Calculated properties

the gas-phase dissociative electron attachment e⁻ + NbF4(NHMe) → NbF3(NHMe)⁻ + F was studied in PBE0-D3(BJ)//ωB97X-D3(BJ) (remark: not checked against measurements), where its thermochemical threshold energy at 0 K equals 4.51 eV.